Calculated properties

PBEsol gives Al2PAs (P-4m2) (at 2 GPa) (remark: without LO-TO splitting) a highest-frequency Γ mode without LO–TO splitting of 428 cm⁻¹.
r2SCAN gives SrCuTeF (P4/nmm) (-2.4% uniaxial strain along [100]) a strain energy per atom of 3.397 meV atom⁻¹ and a uniaxial stress σ (positive in tension) of -2.200 GPa.
LDA gives MgIrGa (I4mm) (+2% biaxial strain in the (001) plane) a mean atomic volume of 14.8 Å³/atom.
r2SCAN gives Ba2CaB2Se4S2 (P-1) a reciprocal of the direction-averaged inverse hole effective mass of 0.657 mₑ, a highest zone-center phonon frequency of the computed cell of 826.1 cm⁻¹ and an excess enthalpy over a mechanical mixture of C2/m Ba2CaB2S6 and C2/m Ba2CaB2Se6 of 0.775 meV atom⁻¹.